Calculated properties

## IrPS (P213)
hybrid DFT (HSE06) results
E_form: -1.0 eV/atom

## Hf2RuZn (P4/mmm)
DFT (r2SCAN) results
E_form: -0.5 eV/atom

## VWS2Te2 (P3m1)
DFT-LDA results
remark: doubtful: it includes the strain energy of another functional's geometry
E_form: -0.6 eV/atom

## Zr2N2Te (P63/mmc)
revTPSS results
E_form: -1.5 eV/atom

## SmAs2O4Br (P4/mmm)
MACE-MPA-0 (machine-learned potential) results
E_form: -1.8 eV/atom

## BeCdSSe (Pmc21)
PET-OMAD-S (machine-learned potential) results
E_form: -0.7 eV/atom

## In2AlGaS4 (I-42m)
r²SCAN+SOC results
E_form: -0.9 eV/atom

## Sn3GeO8 (Immm)
optB88-vdW results
E_form: -1.8 eV/atom

## RbAuTeSe2 (C2/c)
PET-OMat-S (machine-learned potential) results
E_form: -0.5 eV/atom

## Ni3SeO5 (R3)
r²SCAN+rVV10 results
E_form: -0.7 eV/atom

## InBrI2 (Cm)
DFT-LDA results
E_form: -0.9 eV/atom

## AuAgTe4 (P2/c)
DFT (r2SCAN) results
E_form: -0.1 eV/atom

## Sn2Ge9Pb (P3m1)
hybrid DFT (HSE06) results
E_form: 0.1 eV/atom

## ScInGaAl (Pmmm)
WC results
remark: doubtful: it includes the strain energy of another functional's geometry
E_form: -0.4 eV/atom

## Ag2Cu4AsPS8 (Pm)
MACE-MPA-0 (machine-learned potential) results
E_form: -0.2 eV/atom

## SrPbFeTaO6 (F-43m)
DFT (r2SCAN) results
remark: not the ground state
E_form: -2.5 eV/atom

## BaGa2Sb (P4mm)
AM05 results
E_form: -0.4 eV/atom

## Bi4S4I3Cl (P3m1)
HSE06+D3(BJ) results
E_form: -0.7 eV/atom

## Cu4SnSiS6 (Cm)
DFT (PBEsol) results
E_form: -0.4 eV/atom

## Bi4SOSe2Cl4 (Cm)
DFT-LDA results
E_form: -0.8 eV/atom

## ScIn2AlN4 (R-3m)
PET-OMAD-S (machine-learned potential) results
E_form: -0.7 eV/atom

## Ti6PdAu (Pm-3)
DFT-LDA results
E_form: -0.4 eV/atom

## Sr3Fe2O5 (Immm)
r²SCAN+rVV10 results
remark: doubtful: it includes the strain energy of another functional's geometry
E_form: -2.4 eV/atom

## BeZnSe2 (I-42d)
DFT-LDA results
E_form: -0.7 eV/atom